Computed values

crystal & space group & case & functional & remark & result \\
\hline
CsH4AlO2F4 & C2/c & neutral H interstitial (H(i)), 24-atom cell & DFT-HSE06 & - & theoretical width of the largest electronic gap close to E_F 5.610 eV; theoretical energy of the lowest unoccupied state relative to the highest occupied state 5.610 eV; total magnetization of the cell 1 Bohr magnetons \\
ScFeSi & - & film with its surfaces parallel to the (100) planes, about 10 Å thick (on the ordered crystal's own axes), with Co for the outermost Fe & DFT-PBEsol & - & net magnetization 0.0 μB/atom \\
KLiMnCl6 & P312 & neutral Cl interstitial (Cl(i)), 27-atom cell & optPBE-vdW & - & total magnetization of the cell 10 Bohr magnetons; largest local magnetic moment (spin contribution) 3.239 Bohr magnetons \\
Cs2BiF6 & P-3m1 & neutral F interstitial (F(i)), 27-atom cell, from the pure elements & r²SCAN+D3(BJ)-ATM+SOC & doubtful: it includes the strain energy of another functional's geometry & energy of formation -1.8 eV \\